First-principles data

transition-state theory with Eckart tunneling on r2SCAN-D4//ωB97X-D3(BJ) predicts that the gas-phase protolysis WF6 + CH3SH → W(CH3S)F5 + HF (remark: the same calculation in ωB97M-V missed its lab check on rates) has a log10 of the high-pressure-limit rate constant (cm³ molecule⁻¹ s⁻¹) at 100 °C of -25.5, a log10 of the high-pressure-limit rate constant (cm³ molecule⁻¹ s⁻¹) at 200 °C of -23.1, a log10 of the high-pressure-limit rate constant (cm³ molecule⁻¹ s⁻¹) at 300 °C of -21.5 and a log10 of the high-pressure-limit rate constant (cm³ molecule⁻¹ s⁻¹) at 400 °C of -20.4.

transition-state theory with Eckart tunneling on PBE0-D3(BJ)//ωB97X-D3(BJ) gives gas-phase Sb(N(CH3)2)3 + N2H4 → Sb(N(CH3)2)2(NH2NH) + HN(CH3)2 (remark: the same calculation in ωB97M-V missed its lab check on rates; part of the path wasn't followed, so the barrier may be higher) a log10 of the high-pressure-limit rate constant (cm³ molecule⁻¹ s⁻¹) at 100 °C of -22.6, a log10 of the high-pressure-limit rate constant (cm³ molecule⁻¹ s⁻¹) at 200 °C of -21.0, a log10 of the high-pressure-limit rate constant (cm³ molecule⁻¹ s⁻¹) at 300 °C of -19.9 and a log10 of the high-pressure-limit rate constant (cm³ molecule⁻¹ s⁻¹) at 400 °C of -19.1.

transition-state theory with Eckart tunneling on r2SCAN-D4//ωB97X-D3(BJ) predicts that the abstraction reaction TiF4 + GeH3 → TiF3 + GeH3F in the gas phase (remark: not checked against measurements) has a log10 of the high-pressure-limit rate constant (cm³ molecule⁻¹ s⁻¹) at 100 °C of -18.1, a log10 of the high-pressure-limit rate constant (cm³ molecule⁻¹ s⁻¹) at 200 °C of -16.9, a log10 of the high-pressure-limit rate constant (cm³ molecule⁻¹ s⁻¹) at 300 °C of -16.1 and a log10 of the high-pressure-limit rate constant (cm³ molecule⁻¹ s⁻¹) at 400 °C of -15.6.

transition-state theory with Eckart tunneling on PBE0-D3(BJ)//ωB97X-D3(BJ) gives gas-phase ligand exchange between ReF6 and Al(C2H5)3 to form Re(C2H5)F5 and Al(C2H5)2F (remark: not checked against measurements; strong spin-orbit coupling is left out) a log10 of the high-pressure-limit rate constant (cm³ molecule⁻¹ s⁻¹) at 100 °C of -17.3, a log10 of the high-pressure-limit rate constant (cm³ molecule⁻¹ s⁻¹) at 200 °C of -17.0, a log10 of the high-pressure-limit rate constant (cm³ molecule⁻¹ s⁻¹) at 300 °C of -16.7 and a log10 of the high-pressure-limit rate constant (cm³ molecule⁻¹ s⁻¹) at 400 °C of -16.5.

transition-state theory with Eckart tunneling on r2SCAN-D4//ωB97X-D3(BJ) (ωB97X-V for some structures) predicts that the gas-phase addition Mo((CH3)3CN)2Cl2 + N2H4 → Mo((CH3)3CNH)((CH3)3CN)(NH2NH)Cl2 (remark: not checked against measurements; may be far slower at low pressure) has a log10 of the high-pressure-limit rate constant (cm³ molecule⁻¹ s⁻¹) at 100 °C of -21.1, a log10 of the high-pressure-limit rate constant (cm³ molecule⁻¹ s⁻¹) at 200 °C of -20.1, a log10 of the high-pressure-limit rate constant (cm³ molecule⁻¹ s⁻¹) at 300 °C of -19.3 and a log10 of the high-pressure-limit rate constant (cm³ molecule⁻¹ s⁻¹) at 400 °C of -18.7.

transition-state theory with Eckart tunneling on PW6B95-D3(BJ)//ωB97X-D3(BJ) gives the gas-phase ligand exchange Ru(acac)2(CO)2 + SiH(CH3)3 → RuH(acac)(CO)2 + Si(CH3)3(OC(CH3)(CHC(CH3)(O))) (acac: acetylacetonate) (remark: not checked against measurements; part of the path wasn't followed, so the barrier may be higher) a log10 of the high-pressure-limit rate constant (cm³ molecule⁻¹ s⁻¹) at 100 °C of -25.9, a log10 of the high-pressure-limit rate constant (cm³ molecule⁻¹ s⁻¹) at 200 °C of -23.8, a log10 of the high-pressure-limit rate constant (cm³ molecule⁻¹ s⁻¹) at 300 °C of -22.3 and a log10 of the high-pressure-limit rate constant (cm³ molecule⁻¹ s⁻¹) at 400 °C of -21.3.

transition-state theory with Eckart tunneling on PW6B95-D3(BJ)//ωB97X-D3(BJ) predicts that the gas-phase ligand exchange InF3 + Si(CH3)3(N(CH3)2) → In(N(CH3)2)F2 + SiF(CH3)3 (remark: not checked against measurements; overstated, as the saddle lies below the reactants) has a log10 of the high-pressure-limit rate constant (cm³ molecule⁻¹ s⁻¹) at 100 °C of -9.6, a log10 of the high-pressure-limit rate constant (cm³ molecule⁻¹ s⁻¹) at 200 °C of -10.0, a log10 of the high-pressure-limit rate constant (cm³ molecule⁻¹ s⁻¹) at 300 °C of -10.9 and a log10 of the high-pressure-limit rate constant (cm³ molecule⁻¹ s⁻¹) at 400 °C of -11.7.

transition-state theory with Eckart tunneling on PW6B95-D3(BJ)//ωB97X-D3(BJ) gives the gas-phase abstraction Ru(MeCp)2 + OH → Ru(cyclo[C(CH2)CHCHCHCH])(MeCp) + H2O (remark: not checked against measurements; overstated, as the saddle lies below the reactants) a log10 of the high-pressure-limit rate constant (cm³ molecule⁻¹ s⁻¹) at 100 °C of -10.7, a log10 of the high-pressure-limit rate constant (cm³ molecule⁻¹ s⁻¹) at 200 °C of -11.1, a log10 of the high-pressure-limit rate constant (cm³ molecule⁻¹ s⁻¹) at 300 °C of -11.4 and a log10 of the high-pressure-limit rate constant (cm³ molecule⁻¹ s⁻¹) at 400 °C of -11.6.

transition-state theory with Eckart tunneling on r2SCAN-D4//ωB97X-D3(BJ) gives the protolytic elimination of CH4 from B(CH3)(OH)2 + H2O to form B(OH)3 in the gas phase (remark: the same calculation in ωB97M-V missed its lab check on rates) a log10 of the high-pressure-limit rate constant (cm³ molecule⁻¹ s⁻¹) at 100 °C of -31.8, a log10 of the high-pressure-limit rate constant (cm³ molecule⁻¹ s⁻¹) at 200 °C of -28.0, a log10 of the high-pressure-limit rate constant (cm³ molecule⁻¹ s⁻¹) at 300 °C of -25.4 and a log10 of the high-pressure-limit rate constant (cm³ molecule⁻¹ s⁻¹) at 400 °C of -23.6.

transition-state theory with Eckart tunneling on ωB97M-V//ωB97X-D3(BJ) gives the gas-phase protolysis PtH(MeCp)(CH3)2 + H2 → PtH2(MeCp)(CH3) + CH4 (remark: this method missed its lab check on rates; part of the path wasn't followed, so the barrier may be higher) a log10 of the high-pressure-limit rate constant (cm³ molecule⁻¹ s⁻¹) at 100 °C of -38.4, a log10 of the high-pressure-limit rate constant (cm³ molecule⁻¹ s⁻¹) at 200 °C of -32.8, a log10 of the high-pressure-limit rate constant (cm³ molecule⁻¹ s⁻¹) at 300 °C of -29.2 and a log10 of the high-pressure-limit rate constant (cm³ molecule⁻¹ s⁻¹) at 400 °C of -26.6.

transition-state theory with Eckart tunneling on PW6B95-D3(BJ)//ωB97X-D3(BJ) gives the gas-phase oxidative addition Ru(C2H5)Cp(CO) + PH3 → RuH(C2H5)(PH2)Cp(CO) (remark: the same calculation in ωB97M-V missed its lab check on rates; overstated, as the saddle lies below the reactants; may be far slower at low pressure) a log10 of the high-pressure-limit rate constant (cm³ molecule⁻¹ s⁻¹) at 100 °C of -14.5, a log10 of the high-pressure-limit rate constant (cm³ molecule⁻¹ s⁻¹) at 200 °C of -14.3, a log10 of the high-pressure-limit rate constant (cm³ molecule⁻¹ s⁻¹) at 300 °C of -14.2 and a log10 of the high-pressure-limit rate constant (cm³ molecule⁻¹ s⁻¹) at 400 °C of -14.0.

transition-state theory with Eckart tunneling on PBE0-D3(BJ)//ωB97X-D3(BJ) predicts that the protolytic elimination of HF from SiF2(NH2)2 + NH3 to form SiF(NH2)3 in the gas phase (remark: the same calculation in ωB97M-V missed its lab check on rates) has a log10 of the high-pressure-limit rate constant (cm³ molecule⁻¹ s⁻¹) at 100 °C of -24.8, a log10 of the high-pressure-limit rate constant (cm³ molecule⁻¹ s⁻¹) at 200 °C of -22.5, a log10 of the high-pressure-limit rate constant (cm³ molecule⁻¹ s⁻¹) at 300 °C of -21.0 and a log10 of the high-pressure-limit rate constant (cm³ molecule⁻¹ s⁻¹) at 400 °C of -20.0.

transition-state theory with Eckart tunneling on PW6B95-D3(BJ)//ωB97X-D3(BJ) predicts that the homogeneous gas reaction in which IrH(CO)3 oxidatively adds Si2H6 to afford IrH(SiH3)2(CO)3 (remark: the same calculation in ωB97M-V missed its lab check on rates; may be far slower at low pressure) has a log10 of the high-pressure-limit rate constant (cm³ molecule⁻¹ s⁻¹) at 100 °C of -16.6, a log10 of the high-pressure-limit rate constant (cm³ molecule⁻¹ s⁻¹) at 200 °C of -16.2, a log10 of the high-pressure-limit rate constant (cm³ molecule⁻¹ s⁻¹) at 300 °C of -15.9 and a log10 of the high-pressure-limit rate constant (cm³ molecule⁻¹ s⁻¹) at 400 °C of -15.7.

transition-state theory with Eckart tunneling on CCSD(T)//ωB97X-D3(BJ) gives gas-phase abstraction from Ta(CH3)3Cl2 by atomic hydrogen to form Ta(CH2)(CH3)2Cl2 and H2 (remark: not checked against measurements; its basis overbinds saddles with such heavy atoms, so the barrier is probably too low) a log10 of the high-pressure-limit rate constant (cm³ molecule⁻¹ s⁻¹) at 100 °C of -13.6, a log10 of the high-pressure-limit rate constant (cm³ molecule⁻¹ s⁻¹) at 200 °C of -12.9, a log10 of the high-pressure-limit rate constant (cm³ molecule⁻¹ s⁻¹) at 300 °C of -12.4 and a log10 of the high-pressure-limit rate constant (cm³ molecule⁻¹ s⁻¹) at 400 °C of -11.9.

transition-state theory with Eckart tunneling on PW6B95-D3(BJ)//ωB97X-D3(BJ) predicts that gas-phase ligand exchange between Ti(CH3)Cl3 and SiH(CH3)3 to form TiHCl3 and Si(CH3)4 (remark: not checked against measurements) has a log10 of the high-pressure-limit rate constant (cm³ molecule⁻¹ s⁻¹) at 100 °C of -31.3, a log10 of the high-pressure-limit rate constant (cm³ molecule⁻¹ s⁻¹) at 200 °C of -28.1, a log10 of the high-pressure-limit rate constant (cm³ molecule⁻¹ s⁻¹) at 300 °C of -25.9 and a log10 of the high-pressure-limit rate constant (cm³ molecule⁻¹ s⁻¹) at 400 °C of -24.4.

transition-state theory with Eckart tunneling on r2SCAN-D4//ωB97X-D3(BJ) predicts that the gas-phase reaction CoCp(CO)2 + Si(OCH3)(OSiH3)3 → Co(CH3O)(CO)2 + Si(OSiH3)3(cyclo[CHCHCHCHCH]) (second reactant: a molecular model of a methoxy group; surface modeled: silica) (remark: not checked against measurements; a lower saddle may exist; needs a change of spin, so may be far slower; another path, which needs no crossing of spins, may set the rate) has a log10 of the high-pressure-limit rate constant (cm³ molecule⁻¹ s⁻¹) for the triplet pathway at 100 °C of -45.0, a log10 of the high-pressure-limit rate constant (cm³ molecule⁻¹ s⁻¹) for the triplet pathway at 200 °C of -39.0, a log10 of the high-pressure-limit rate constant (cm³ molecule⁻¹ s⁻¹) for the triplet pathway at 300 °C of -35.0 and a log10 of the high-pressure-limit rate constant (cm³ molecule⁻¹ s⁻¹) for the triplet pathway at 400 °C of -32.3.

transition-state theory with Eckart tunneling on PBE0-D3(BJ)//ωB97X-D3(BJ) predicts that the reaction Ta(CH3O)5(g) + Si2H6(g) → Ta(CH3O)4(SiH3)(g) + SiH3OCH3(g) (remark: not checked against measurements) has a log10 of the high-pressure-limit rate constant (cm³ molecule⁻¹ s⁻¹) at 100 °C of -26.9, a log10 of the high-pressure-limit rate constant (cm³ molecule⁻¹ s⁻¹) at 200 °C of -24.5, a log10 of the high-pressure-limit rate constant (cm³ molecule⁻¹ s⁻¹) at 300 °C of -23.0 and a log10 of the high-pressure-limit rate constant (cm³ molecule⁻¹ s⁻¹) at 400 °C of -21.9.

transition-state theory with Eckart tunneling on ωB97M-V//ωB97X-D3(BJ) predicts that the gas-phase protolysis Al(CH3CH(CH3)O)(CH3)2 + CH3C(O)OH → Al(CH3CH(CH3)O)(CH3C(O)O)(CH3) + CH4 (remark: this method missed its lab check on rates; overstated, as the saddle lies below the reactants) has a log10 of the high-pressure-limit rate constant (cm³ molecule⁻¹ s⁻¹) at 100 °C of -9.5, a log10 of the high-pressure-limit rate constant (cm³ molecule⁻¹ s⁻¹) at 200 °C of -9.5, a log10 of the high-pressure-limit rate constant (cm³ molecule⁻¹ s⁻¹) at 300 °C of -10.1 and a log10 of the high-pressure-limit rate constant (cm³ molecule⁻¹ s⁻¹) at 400 °C of -10.9.

transition-state theory with Eckart tunneling on PBE0-D3(BJ)//ωB97X-D3(BJ) predicts that the gas-phase ligand exchange Pt(MeCp)(CH3)3 + SiH(CH3)3 → PtH(MeCp)(CH3)2 + Si(CH3)4 (remark: not checked against measurements; part of the path wasn't followed, so the barrier may be higher; a far lower saddle may exist; another path may be far faster) has a log10 of the high-pressure-limit rate constant (cm³ molecule⁻¹ s⁻¹) at 100 °C of -39.9, a log10 of the high-pressure-limit rate constant (cm³ molecule⁻¹ s⁻¹) at 200 °C of -35.0, a log10 of the high-pressure-limit rate constant (cm³ molecule⁻¹ s⁻¹) at 300 °C of -31.7 and a log10 of the high-pressure-limit rate constant (cm³ molecule⁻¹ s⁻¹) at 400 °C of -29.3.

transition-state theory with Eckart tunneling on PW6B95-D3(BJ)//ωB97X-D3(BJ) gives the gas-phase ligand exchange SiH(OCH3)3 + SiH4 → SiH2(OCH3)2 + SiH3OCH3 (remark: not checked against measurements; part of the path wasn't followed, so the barrier may be higher) a log10 of the high-pressure-limit rate constant (cm³ molecule⁻¹ s⁻¹) at 100 °C of -28.5, a log10 of the high-pressure-limit rate constant (cm³ molecule⁻¹ s⁻¹) at 200 °C of -25.5, a log10 of the high-pressure-limit rate constant (cm³ molecule⁻¹ s⁻¹) at 300 °C of -23.4 and a log10 of the high-pressure-limit rate constant (cm³ molecule⁻¹ s⁻¹) at 400 °C of -22.0.

transition-state theory with Eckart tunneling on ωB97M-V//ωB97X-D3(BJ) gives the gas-phase protolysis TaH3Cp2 + HI → TaH2Cp2I + H2 (remark: this method missed its lab check on rates) a log10 of the high-pressure-limit rate constant (cm³ molecule⁻¹ s⁻¹) at 100 °C of -19.4, a log10 of the high-pressure-limit rate constant (cm³ molecule⁻¹ s⁻¹) at 200 °C of -18.0, a log10 of the high-pressure-limit rate constant (cm³ molecule⁻¹ s⁻¹) at 300 °C of -17.0 and a log10 of the high-pressure-limit rate constant (cm³ molecule⁻¹ s⁻¹) at 400 °C of -16.2.

transition-state theory with Eckart tunneling on ωB97M-V//ωB97X-D3(BJ) predicts that the gas-phase abstraction Ru(PhEt)(chd) + F → Ru(cyclo[C(CH2CH2)CHCHCHCHCH])(chd) + HF (PhEt: ethylbenzene, chd: 1,3-cyclohexadiene) (remark: not checked against measurements; in ωB97M-V at 300 °C it's limited by collisions, so only an upper bound; overstated, as the saddle lies below the reactants) has a log10 of the high-pressure-limit rate constant (cm³ molecule⁻¹ s⁻¹) at 100 °C of -9.3, a log10 of the high-pressure-limit rate constant (cm³ molecule⁻¹ s⁻¹) at 200 °C of -9.2, a log10 of the high-pressure-limit rate constant (cm³ molecule⁻¹ s⁻¹) at 300 °C of -9.2 and a log10 of the high-pressure-limit rate constant (cm³ molecule⁻¹ s⁻¹) at 400 °C of -9.2.